GGA-PBEsol run on MgScNO (P4/mmm) (remark: without LO-TO splitting) finished: top optical phonon = 541 cm⁻¹
EAM (force field) run on TiMo2Ni9 (Fmmm) (remark: without LO-TO splitting) finished: top optical phonon = 345 cm⁻¹
PET-MAD-S 1.6 (machine-learned potential) run on CaZrH6 (Fm-3m) (remark: without LO-TO splitting) finished: top optical phonon = 1801 cm⁻¹
MACE-MPA-0 (machine-learned potential) run on Zn2STe (P3m1), +3% uniaxial strain along [11-20], other dimensions held (remark: without LO-TO splitting) finished: top optical phonon = 278 cm⁻¹
r²SCAN+D3(BJ) run on CH2N4 (P1) (remark: without LO-TO splitting) finished: top optical phonon = 3292 cm⁻¹
MACE-MPA-0 (machine-learned potential) run on Lu2S2Te (Immm) (remark: without LO-TO splitting) finished: top optical phonon = 282 cm⁻¹
PET-OMAD-S (machine-learned potential) run on tetragonal hafnium dioxide (remark: without LO-TO splitting) finished: top optical phonon = 654 cm⁻¹ [lab value: HfO2 (monoclinic, P21/c): highest zone-centre phonon 774 cm⁻¹ (highest Raman-active mode, Raman spectroscopy)]
rVV10 run on TaSe2 (tantalum(IV) selenide) (R-3m), under +3.38% shear between [1-100] and [11-20] (remark: without LO-TO splitting) finished: top optical phonon = 250 cm⁻¹